Simulation summary

Formula  Case  Functional  Remark  Result
an O vacancy holding one H in amorphous In-Zn oxide (In:Zn = 1:5)  mean over 7 sites with 4 Zn around the site  DFT-HSE06  a learned potential made the glass; not checked against measurements; in r2SCAN it would probably ionise first at some sites  E_a,min of the single hop from H on metal to hydroxyl, q = +1 1.39 eV
Pca2₁ HfO2 with 18.8% Sm on cation sites, compensated by vacancies on 4.69% of O sites  zero external stress, random alloy modelled by one Hf26Sm6O61 SQS  DFT-PBEsol  not checked against measurements; the polar phase is strongly distorted  lattice parameter a 5.230 angstrom; lattice constant b 5.117 angstrom; unit-cell dimension along the c axis 5.139 angstrom
P(OH) + O⁻ channel of DEA to gaseous PO(OH)  -  CCSD(T)//ωB97X-D3(BJ)  not checked against measurements  thermochemical threshold at 0 K 5.69 eV
reaction WH2(cyclo[CCHCHCHCH])(Cp)* → WH2(Cp)* + cyclo[CCHCHCHCH]* on W(110)  -  r2SCAN+rVV10//rev-vdW-DF2  this method puts whole depositions too far uphill  ΔE_rxn (species adsorbed separately) -0.03 eV